compound; space group; system; functional; result
tetragonal RuCoGaAl; P4mm; (110) facet, 8.4 Å slab; DFT (PBE); surface energy 1.89 J/m2
orthorhombic ZrSnS₄; Imma; point defect Sn_S⁰ (next to 2 Sn and 1 Zr), 24-atom simulation cell, with respect to the elemental phases; r2SCAN meta-GGA; formation energy 0.53 eV
Ga3Al3P5As; P1; Zn substituting for Al (next to 2 As and 2 P), 1 in 6; DFT (PBE); substitution energy 1.24 eV
orthorhombic InGa₂Al₂Sb₅; Imm2; (100) facet, 6.7 Å slab; PBE+D3; electron affinity 4.52 eV